Within Meep, on r²SCAN, ordered Zr$_{0.8}$Ti$_{0.2}$N [I4/m, #87] is found to have a wire-grid polarizer extinction ratio at 365 nm of 3.0 dB and a transmittance of the wire-grid polariser at a wavelength of 365 nm of 56 %.

Within DFT (r2SCAN), aluminium antimonate (AlSbO$_4$) [Pbcn, #60] is found to have a formation energy per atom of -2.30 eV per atom.